First-principles data

crystal, symmetry, case, method, remark, result
tetragonal ordered Hf₀.₅Zr₀.₅Ag (110), "P4mm, No. 99", 9.7 Å thick layer, r²SCAN+SOC, doubtful: it includes the strain energy of another functional's geometry, γ_surf 1.68 J/m2
monoclinic HgMg₂Se₃, "Cc, No. 9", -, r²SCAN, doubtful, directionally averaged hole effective mass (harmonic mean) 0.506 m_0
MgPd9Zn2, P4/mmm, -, HSE12, -, N(E) within ~0.4 eV of E_F 0.565 states/eV per atom
monoclinic ordered Sc₀.₆₂₅Al₀.₃₇₅N, "P2/m, No. 10", "O_N (site 2 of 4), substituted fraction x = 1/16", GGA-PBEsol, -, energy of substitution -2.80 eV
CoZrBC, -, "(100) slab, film thickness ~10 Å, plane indexed on the ordered lattice", r²SCAN, -, N(E) within ~0.2 eV of E_F 0.426 states/eV per atom
Ta2Ru5Al3, P-1, -, SG4, -, N(E) within ~0.4 eV of E_F 0.412 states/eV per atom
AgSbS2, P-1, "Mn substituting for Ag (2-fold site), 1 in 8", SevenNet-0+D3(BJ) (machine-learned potential), doubtful: it relaxed to a cell whose proportions differ from the given one's by over 8%, energy of substitution -0.77 eV
tetragonal InAg₂MgBa, "I4̄m2, No. 119", -, HSE, -, N(E) within ~0.4 eV of E_F 0.480 states/eV per atom
scheelite-type VEuO₄ (001), -, 5.7 Å thick layer, GGA-PBEsol, -, γ_surf 0.62 J/m2
monoclinic SnGaY₂Ge, "P2₁/m, No. 11", "Al_Ga, substituted fraction x = 1/6", r²SCAN, -, cell parameter a 4.244 Å; unit-cell parameter b 8.667 Å; cell length c 6.333 Å; avg. dopant–NN distance (9 neighbors) 2.975 Å; relative change in volume per atom 0.289 %
tetragonal Cu₈Fe (100), "I4/mmm, No. 139", 7.6 Å thick layer, MACE-MPA-0 (machine-learned potential), not the ground state, γ_surf 1.46 J/m2
tetragonal ZnSr₄, "I4/mmm, No. 139", "Ga_Zn, substituted fraction x = 1/5", HISS, -, N(E) within ~0.4 eV of E_F 0.875 states/eV per atom
tetragonal Ga₂CuNiIr₂Ti₂, "P4̄m2, No. 115", -, r²SCAN, -, N(E) within ~0.4 eV of E_F 0.685 states/eV per atom
RhNiCuGa, F-43m, "(110) surface, 10.2 Å film", r²SCAN, -, average nearest-neighbor distance ⟨d_NN⟩ 2.482 Å; separation of the film's two opposite outermost atomic planes 8.379 Å; minimum nearest-neighbour distance 2.423 Å
monoclinic In₂ZnCu₂SeS₄, "Cm, No. 8", -, r²SCAN+D4, doubtful: it includes the strain energy of another functional's geometry, energy relative to the composition-weighted average of Cu₂ZnIn₂Se₅ and Cu₂ZnIn₂S₅ in their Cm forms 5.777 meV/atom
MnRhNiAl, F-43m, -, PET-OMat-S (machine-learned potential), -, bulk modulus B_0 174 GPa
ScAlN2, Cm, "neutral Sc vacancy (site 3 of 3), 36-atom cell, from the pure elements", r²SCAN, -, energy of formation 9.09 eV
orthorhombic ScOBr, "Pmmn, No. 59", "isolated sheet, 2L", r²SCAN+D3(BJ)-ATM, -, conduction band minimum below the vacuum level 3.87 eV
orthorhombic Bi₂GaIn₈ (001), "Immm, No. 71", 8.1 Å thick layer, vdW-DF3-opt1, -, N(E) within ~0.2 eV of E_F 0.617 states/eV per atom
tetragonal Cu₄FeS₄, "I4̄2m, No. 121", "Cu_S⁰, 36-site supercell", GGA-PBEsol, -, N(E) within ~0.4 eV of E_F 0.441 states/eV per atom; near-E_F spin polarization 14.98 %; total spin moment per cell 16.51 μ_B; largest local spin magnetic moment μ_spin 2.915 μ_B
HgSb2, -, "(110) film, about 10 Å thick", GGA-PBEsol, doubtful, N(E) within ~0.2 eV of E_F 0.477 states/eV per atom
rhombohedral Ga₄Ir₂Sc (0001), "R3̄m, No. 166", 6.9 Å thick layer, r²SCAN, -, N(E) within ~0.2 eV of E_F 0.579 states/eV per atom
trigonal Cu₅Ni (101̄0), "P3̄m1, No. 164", 4.3 Å thick layer, HSE, -, calculated E_gap 0.00 eV
PbVO3Cl, Pnma, "(001) surface, 10.7 Å film", HISS+SOC, -, conduction band minimum below the vacuum level 5.04 eV